Calculated properties

[MACE-MPA-0 (machine-learned potential)] orthorhombic BiK4Na2P (space group #38): volume = 35.5 Å³ per atom
[GGA-PBEsol] tetragonal AgMgSr2 (space group #123) (remark: without LO-TO splitting): highest zone-center phonon = 162 cm⁻¹
[GGA-PBEsol] Y2RuAgC (space group P4/mmm), Cd substituting for Ag, 1 in 6: substitution energy = -0.20 eV
[HSE] monoclinic As2AuCuK4 (space group #12), point defect Sr_K, 1 in every 16 substituted (remark: doubtful): net spin moment of the cell = 0.250 μB, largest spin moment on one atom = 0.011 μB
[LDA] Ca2Pt2In (space group C2/c): density of states within about 0.4 eV of the Fermi level = 0.393 states/eV per atom
[HSE] orthorhombic Ag2GeSTe2 (space group #36): volume = 28.2 Å³ per atom
[GGA-PBEsol] La2Mg3Pd2, (100)-oriented film, roughly 14 angstroms thick, using the ordered phase's crystallographic axes, outermost lanthanum atoms replaced by cerium: work function = 3.10 eV
[MACE-MPA-0 (machine-learned potential)] hexagonal VGe2 (vanadium digermanide) (space group #180): volume = 14.6 Å³ per atom